Formula & Space group & Functional & Heat of formation [eV/atom] \\
\hline
orthorhombic Ta$_2$VN$_5$ & Pnma, no. 62 & r²SCAN & -0.98 \\